[revPBE] Se1 Te1 Zn2 (space group P3m1, trigonal): theoretical minimum direct band gap = 0.550 eV; vs measured: ZnSe0.5Te0.5 (alloy, F-43m): band gap = 2.12 eV